First-principles data

Ag6Rh2ScMg7 (#107)
functional: PBEsol+DMFT
largest persistent d-electron local moment in the paramagnet: 0.044 μ_B
largest instantaneous d-shell moment m_inst: 1.041 μ_B
quasiparticle mass enhancement: 1.016

Cr2Mg2O7, (110)-cut slab, ≈15-Å-thick layer, indices in the ordered crystal's lattice basis
functional: PBEsol+DMFT
largest persistent d-electron local moment in the paramagnet: 1.799 μ_B
largest instantaneous d-shell moment m_inst: 2.256 μ_B

CuFeSb (R-3m), Mo substituting for Fe, 1 in 8
functional: PBEsol+DMFT
largest persistent d-electron local moment in the paramagnet: 1.196 μ_B
largest instantaneous d-shell moment m_inst: 2.023 μ_B

NbVI6 (P-31m), neutral Li interstitial, 24-atom cell
functional: PBEsol+DMFT
largest persistent d-electron local moment in the paramagnet: 2.834 μ_B
largest instantaneous d-shell moment m_inst: 3.021 μ_B

Al3NiMg2 (#194), point defect V_Mg^{×}, 36-atom supercell
functional: PBEsol+DMFT
largest persistent d-electron local moment in the paramagnet: 0.024 μ_B
largest instantaneous d-shell moment m_inst: 0.938 μ_B

CoIrZr2 (#166), point defect V_Ir^{×}, 32-atom supercell
functional: PBEsol+DMFT
largest persistent d-electron local moment in the paramagnet: 1.167 μ_B
largest instantaneous d-shell moment m_inst: 1.671 μ_B

SnNiSb (#166)
functional: PBEsol+DMFT
largest persistent d-electron local moment in the paramagnet: 0.061 μ_B
largest instantaneous d-shell moment m_inst: 0.959 μ_B
quasiparticle mass enhancement: 1.141

CuSr2P2O8 (#12), point defect V_P^{×}, 26-atom supercell
functional: PBEsol+DMFT
remark: not the ground state
largest persistent d-electron local moment in the paramagnet: 0.858 μ_B
largest instantaneous d-shell moment m_inst: 0.941 μ_B

MnKSbCl6 (#149), point defect H_i^{×}, 27-atom supercell
functional: PBEsol+DMFT
largest persistent d-electron local moment in the paramagnet: 4.865 μ_B
largest instantaneous d-shell moment m_inst: 4.878 μ_B

NiGdO3 (#62), (100) facet, 10.9 Å thin film
functional: PBEsol+DMFT
largest persistent d-electron local moment in the paramagnet: 0.804 μ_B
largest instantaneous d-shell moment m_inst: 1.382 μ_B
quasiparticle mass enhancement: 4.967

Ru2Co3 (Immm), (001) surface, 12.6 Å film
functional: PBEsol+DMFT
largest persistent d-electron local moment in the paramagnet: 0.876 μ_B
largest instantaneous d-shell moment m_inst: 1.678 μ_B
quasiparticle mass enhancement: 2.107

Ni5GeAs2, (001)-cut slab, ~11 Å thick, indexed on the ordered crystal's axes, outermost As replaced by P
functional: PBEsol+DMFT
largest persistent d-electron local moment in the paramagnet: 0.071 μ_B
largest instantaneous d-shell moment m_inst: 1.004 μ_B
quasiparticle mass enhancement: 1.327

V2Ga2O7 (#12)
functional: PBEsol+DMFT
largest persistent d-electron local moment in the paramagnet: 0.709 μ_B
largest instantaneous d-shell moment m_inst: 1.600 μ_B
quasiparticle mass enhancement: 2.287

layered perovskite Sr2RuO4 (I4/mmm), (001) surface, 6.3 Å film
functional: PBEsol+DMFT
largest persistent d-electron local moment in the paramagnet: 0.965 μ_B
largest instantaneous d-shell moment m_inst: 1.774 μ_B
quasiparticle mass enhancement: 2.094

Ti2CaO4 (#63)
functional: PBEsol+DMFT
largest persistent d-electron local moment in the paramagnet: 0.214 μ_B
largest instantaneous d-shell moment m_inst: 1.336 μ_B
quasiparticle mass enhancement: 1.433

Al2Ru2LaB (#123)
functional: PBEsol+DMFT
largest persistent d-electron local moment in the paramagnet: 0.048 μ_B
largest instantaneous d-shell moment m_inst: 1.443 μ_B
quasiparticle mass enhancement: 1.064

Al5Cu2RuAgNi (#8)
functional: PBEsol+DMFT
largest persistent d-electron local moment in the paramagnet: 0.064 μ_B
largest instantaneous d-shell moment m_inst: 1.373 μ_B
quasiparticle mass enhancement: 1.084

VMoNb2S8 (#25)
functional: PBEsol+DMFT
largest persistent d-electron local moment in the paramagnet: 0.744 μ_B
largest instantaneous d-shell moment m_inst: 1.895 μ_B

CuCl4 (#12)
functional: PBEsol+DMFT
largest persistent d-electron local moment in the paramagnet: 0.790 μ_B
largest instantaneous d-shell moment m_inst: 0.896 μ_B

CuPt2Co (#160), (11-20) facet, 5.3 Å thin film
functional: PBEsol+DMFT
largest persistent d-electron local moment in the paramagnet: 1.709 μ_B
largest instantaneous d-shell moment m_inst: 1.928 μ_B
quasiparticle mass enhancement: 3.418

Ni3In (Pm-3m)
functional: PBEsol+DMFT
largest persistent d-electron local moment in the paramagnet: 0.200 μ_B
largest instantaneous d-shell moment m_inst: 1.000 μ_B

CoRu4Mo (#187), (11-20) facet, 4.0 Å thin film
functional: PBEsol+DMFT
largest persistent d-electron local moment in the paramagnet: 1.210 μ_B
largest instantaneous d-shell moment m_inst: 1.802 μ_B
quasiparticle mass enhancement: 2.272

ZrFe6Ge6 (P6/mmm)
functional: PBEsol+DMFT
remark: not the ground state
largest persistent d-electron local moment in the paramagnet: 1.000 μ_B
largest instantaneous d-shell moment m_inst: 1.931 μ_B
quasiparticle mass enhancement: 2.392

MnFe2Si (Fm-3m), W substituting for Fe, 1 in 16
functional: PBEsol+DMFT
largest persistent d-electron local moment in the paramagnet: 2.656 μ_B
largest instantaneous d-shell moment m_inst: 3.005 μ_B

PbNi10SiAs2 (#139)
functional: PBEsol+DMFT
largest persistent d-electron local moment in the paramagnet: 0.073 μ_B
largest instantaneous d-shell moment m_inst: 0.991 μ_B
quasiparticle mass enhancement: 1.401

Cu3Ni2Pt (#187), (11-20) facet, 3.9 Å thin film
functional: PBEsol+DMFT
largest persistent d-electron local moment in the paramagnet: 0.696 μ_B
largest instantaneous d-shell moment m_inst: 1.020 μ_B
quasiparticle mass enhancement: 2.265

AlFeF6 (#163), point defect V_Fe^{×}, 48-atom supercell
functional: PBEsol+DMFT
largest persistent d-electron local moment in the paramagnet: 4.803 μ_B
largest instantaneous d-shell moment m_inst: 4.822 μ_B

Ni6Fe5Ge (#71)
functional: PBEsol+DMFT
largest persistent d-electron local moment in the paramagnet: 2.168 μ_B
largest instantaneous d-shell moment m_inst: 2.546 μ_B

Sc4FeCo3 (I4/mmm), (100) surface, 4.3 Å film
functional: PBEsol+DMFT
largest persistent d-electron local moment in the paramagnet: 1.548 μ_B
largest instantaneous d-shell moment m_inst: 2.174 μ_B
quasiparticle mass enhancement: 2.203

TaVSi2As2 (P4mm), Zr substituting for V, 1 in 4
functional: PBEsol+DMFT
largest persistent d-electron local moment in the paramagnet: 0.132 μ_B
largest instantaneous d-shell moment m_inst: 1.823 μ_B

TiMg2O4 (#55), point defect Nb_Ti, 1 in every 4 substituted
functional: PBEsol+DMFT
largest persistent d-electron local moment in the paramagnet: 0.096 μ_B
largest instantaneous d-shell moment m_inst: 1.328 μ_B

PdBaSbO6 (#149), point defect V_O^{×}, 27-atom supercell
functional: PBEsol+DMFT
largest persistent d-electron local moment in the paramagnet: 0.019 μ_B
largest instantaneous d-shell moment m_inst: 1.112 μ_B